LAK on r2SCAN geometries gives β-Ga2O3 (C2/m) with Sn on 8.33% of the Ga sites (3.2×10²¹ cm⁻³) (periodic array of neutral dopants, site beside 6 O, at the undoped r2SCAN lattice, site symmetry m, no spin-orbit coupling) (remark: the same calculation in HSE06 missed its lab check) an electron conductivity effective mass of 0.599 mₑ and a Drude plasma frequency of 2.70 eV.